Computed values

Crystal & Space group & Method & Result \\
\hline
ordered ZnSe$_{0.2}$Te$_{0.8}$ & R3m & r2SCAN & lowest optical-branch frequency at the BZ center (negative for an imaginary mode) 31.67 cm^-1; κ$_l$,avg (300 K) 10.05 W/mK; κ$_L$ perpendicular to c at 300 K 10.61 W/mK; average lattice thermal conductivity of the isotopically pure crystal at 300 K 10.38 W/mK \\
In2AuBi3 & Cm & r2SCAN & lowest optical-branch frequency at the BZ center (negative for an imaginary mode) 16.04 cm^-1 \\